| Formula | Symmetry | Method | Remark | a-axis phonon-limited resistivity at 373 K [uOhm cm] | c-axis phonon-limited resistivity at 373 K [uOhm cm] | Direction-averaged phonon-limited resistivity at 373 K [uOhm cm] |
|---|---|---|---|---|---|---|
| Mg (elemental magnesium) | No. 139 | r²SCAN + Boltzmann transport | in this method it relaxed into a higher symmetry; the lattice has imaginary phonons at 295 K in one or more functionals | 4.25 | 4.26 | 4.25 |
| Mg2Rh | I4/mmm | r²SCAN + Boltzmann transport | this method missed its lab check | 8.76 | 6.18 | 7.69 |
| Ti2AlC MAX phase | P63/mmc | RPBE + Boltzmann transport | the same calculation in r2SCAN missed its lab check | 12.5 | 50.0 | 16.6 |
| D019 YAl3 | - | r²SCAN + Boltzmann transport | this method missed its lab check | 30.0 | 12.2 | 20.2 |